{"formula": "CoVO3", "sg": "P-1, no. 2", "case": "double counting: following, kelvin: 600", "xc": "PBEsol+DMFT at 600 K, paramagnetic", "paramagnetic DMFT band gap [eV]": 0.0, "largest long-lived local moment along one axis in paramagnetic DMFT [μ_B]": 2.8, "largest equal-time local moment ⟨m_z²⟩^(1/2) from dynamical mean-field theory (DMFT) [μ_B]": 2.85}
{"formula": "K2MgBr4", "sg": "I4/mmm", "xc": "DFT (r2SCAN)", "net magnetization [μ_B/atom]": 0.00}